{"formula": "Zn-on-Al substitutional defect near the amorphous Al2O3/amorphous InGaZnO4 heterointerface", "case": "0.0 Å into the amorphous InGaZnO4 from interface 1, at a site bonded to 5 O", "xc": "hybrid DFT (HSE06)", "remark": "one site in one model", "total spin magnetization in charge state 0 [Bohr magnetons]": 1, "nearest-neighbor distance of the Zn atom, to O, charge state 0 [Å]": 1.864, "IAO charge on the zinc atom (q = 0) [e]": 1.58, "Hirshfeld spin on the main spin-bearing atom, O, q = 0 [Bohr magnetons]": 0.69}
{"formula": "nitrogen on the oxygen site with added hydrogen near the interface of a-Al2O3 on a-In3GaZn2O8", "case": "2.4 Å into the amorphous In3GaZn2O8 from interface 1", "xc": "hybrid DFT (HSE06)", "remark": "one site in one model", "total spin magnetization in charge state 0 [Bohr magnetons]": 0.00}
{"formula": "interstitial O near the a-ZrO2/a-Al2O3 interface", "case": "2.7 Å into the amorphous Al2O3 from interface 1, bonded to 1 Al + 1 O at charge +2, bonded to 2 Al + 1 Zr at charge -2", "xc": "hybrid DFT (HSE06)", "remark": "one site in one model; its depth differs with its charge", "total spin magnetization in charge state -1 [Bohr magnetons]": 1, "nearest-neighbor distance of the O atom, to Al, charge state -1 [Å]": 1.971, "IAO charge on the oxygen atom (q = -1) [e]": -0.48, "Hirshfeld spin on the main spin-bearing atom, O, q = -1 [Bohr magnetons]": 0.77}
{"formula": "interstitial O near the HfSiO4/Si(001) interface", "case": "0.5 Å into the Si from interface 2, the lower (001) face of Si against HfSiO4, bonded to 3 Si at charge +2, bonded to 2 Si at charge -2", "xc": "hybrid DFT (HSE06)", "remark": "one site in one model; its rebonding leaves an atom further out short of a bond", "total spin magnetization in charge state -2 [Bohr magnetons]": 0.00, "nearest-neighbor distance of the O atom, to Si, charge state -2 [Å]": 1.694, "IAO charge on the oxygen atom (q = -2) [e]": -0.96}
{"formula": "V_O + 2H defect close to the SiO2/GaN(1-100) interface", "case": "0.7 Å into the amorphous SiO2 from interface 1", "xc": "hybrid DFT (HSE06)", "remark": "one site in one model", "total spin magnetization in charge state +1 [Bohr magnetons]": 1, "Hirshfeld spin on the main spin-bearing atom, Ga, q = +1 [Bohr magnetons]": 0.35}
{"formula": "V_Ga near the interface of pseudomorphic Al0.5Ga0.5N on GaN(0001)", "case": "1.6 Å into the GaN from interface 2, the N face, (000-1), of GaN against Al0.5Ga0.5N, at a site bonded to 4 N", "xc": "hybrid DFT (HSE06)", "remark": "one site in one model; the defect moves or rebonds away from this site", "total spin magnetization in charge state +3 [Bohr magnetons]": 0.00, "smallest N-N interatomic distance across the vacant site (charge state +3) [Å]": 1.26}
{"formula": "an N dangling bond (backed by two Si) with S in place of the N near the interface of Si2N2O on Si(001)", "case": "0.4 Å into the amorphous Si2N2O from interface 1", "xc": "hybrid DFT (HSE06)", "remark": "one site in one model", "total spin magnetization in charge state 0 [Bohr magnetons]": 0.00, "nearest-neighbor distance of the S atom, to Si, charge state 0 [Å]": 2.096, "IAO charge on the sulfur atom (q = 0) [e]": -0.37}
{"formula": "a-SiOₓ with x = 1.5 and one extra W atom", "case": "charge 0, mean over cells' lowest sites", "xc": "DFT (r2SCAN)", "remark": "the glass is a bond-switching model", "total magnetisation [Bohr magnetons]": 0.0}